Simulation summary

| Compound | Case | Theory | Remark | RA_doped − RA_clean [fΩ m²] | ASR (area-specific resistance) [fΩ m²] | Mean electron reflection probability [%] | Area-normalised Landauer conductance, G/A [×10¹⁵ S/m²] |
|---|---|---|---|---|---|---|---|
| fcc Ir Σ7(321)[$\bar{1}$11] symmetric tilt GB with B solute | interstitially segregated, 1.21 solute atoms per square nanometre | PBEsol + spin-orbit coupling + Landauer transport | the same calculation in r2SCAN missed its lab check on pure metals' clean boundaries; may not be converged | -0.039 | 0.703 | 57.4 | 0.8154 |